According to GGA-PBEsol, ZnSiN2 in P3m1 (+1% biaxial strain in the (10-10) plane) has a calculated VBM–CBM gap of 0.7 eV.